Simulation summary

- MgZn₃S₃Se (Pm, #6): GGA-PBEsol electron effective mass 0.17 m_e
- Hf₂SnSiO₈ (I-4m2, #119): GGA-PBEsol electron effective mass 0.54 m_e
- Mg2SnSiN4 (I-4): GGA-PBEsol electron effective mass 0.26 m_e
- Ag2PbSiS4 (Aem2): GGA-PBEsol (remark: doubtful: the gap is so narrow that the bands may be inverted) electron effective mass 0.48 m_e
- Mg₂ZnCl₆ (C2/m, #12): PBE+D3(BJ) electron effective mass 0.52 m_e
- Al3In3WO12 (R3): WC electron effective mass 0.35 m_e
- Zn2Cd2SSeTe2 (Pmm2): GGA-PBE electron effective mass 0.07 m_e
- Li₂CdSiO₄ (Pmn2₁, #31): GGA-PBEsol electron effective mass 0.41 m_e
- KRb3F2Cl2 (Pm): GGA-PBE electron effective mass 0.51 m_e
- InGaAl2O6 (Cm): GGA-PBE electron effective mass 0.29 m_e
- HfSSe (P3m1, #156): GGA-PBE electron effective mass 0.50 m_e
- Tl₂InSbS₄ (I-42m, #121): WC (remark: doubtful) electron effective mass 0.38 m_e
- CsKCl₂ (Cmcm, #63): GGA-PBEsol electron effective mass 0.43 m_e
- Hf₃ZrSeS₇, 2D slab: r²SCAN (remark: doubtful) electron effective mass 0.48 m_e
- FeOCl-type HfNCl, 2D slab, number of layers: 1: GLLB-SC electron effective mass 0.47 m_e
- SnGe₂SiO₈ (Pm, #6): rVV10 electron effective mass 0.23 m_e
- Ge₄S₂TeSe (Cm, #8): rev-vdW-DF2 electron effective mass 0.23 m_e
- Zr₃Si₃N₈ (Pm, #6): GGA-PBE (remark: doubtful) electron effective mass 0.79 m_e
- NaLaHfZrO₆ (I-4, #82): r²SCAN (remark: doubtful) electron effective mass 1.27 m_e
- Ba₃TaNbO₈ (R3m, #160): GGA-PBEsol electron effective mass 0.43 m_e
- Zn4CdS4Se (Cm): GGA-PBEsol electron effective mass 0.14 m_e
- TlAlBr4 (C2/m): vdW-DF-cx electron effective mass 0.79 m_e
- BaSrZr₂O₆ (Fm-3m, #225): LDA electron effective mass 0.47 m_e
- SnGeBi4Te8 (C2/m): rVV10 electron effective mass 0.12 m_e
- Rb2LiAu3 (P-3m1): GGA-PBE electron effective mass 0.44 m_e
- BN (P-6m2, #187), 2D slab, number of layers: 3: GLLB-SC electron effective mass 0.54 m_e
- Ge2BiSb3Te8 (Pm): r²SCAN+rVV10 (remark: doubtful: the gap is so narrow that the bands may be inverted) electron effective mass 0.16 m_e
- BiSb3Se2Te4 (Pm): GGA-PBEsol electron effective mass 0.12 m_e
- chalcopyrite ZnGeP2 (I-42d): GGA-PBE (remark: doubtful) electron effective mass 0.22 m_e
- NbWReS₆ (Cm, #8): PBE+D3(BJ) (remark: doubtful) electron effective mass 1.53 m_e
- CsRbO2 (Imm2): GGA-PBEsol electron effective mass 0.59 m_e
- Hf₃Zr₂S₉Se (Cm, #8): rVV10 (remark: doubtful) electron effective mass 0.68 m_e